Simulation summary

wurtzite aluminum antimonide (P63mc, no. 186), under biaxial strain of -1% in the (11-20) plane / PBEsol (remark: doubtful) / mean electronic dielectric constant ε∞: 11.62; vs lab value: unstrained AlSb (zincblende, F-43m): electronic permittivity = 10.24 (from refractive index)
Al4PAs3 (P-43m, no. 215), uniaxial [001] strain of +2%, laterally clamped / PBEsol (remark: doubtful) / mean electronic dielectric constant ε∞: 9.338 / zero-frequency electronic refractive index (directional average): 3.056
BaPbSn2O6 (I4mm, no. 107) / PBEsol (remark: doubtful) / mean electronic dielectric constant ε∞: 5.357 / zero-frequency electronic refractive index (directional average): 2.314
CuGaW2O8 (P2, no. 3) / PBEsol (remark: doubtful) / mean electronic dielectric constant ε∞: 10.43 / zero-frequency electronic refractive index (directional average): 3.229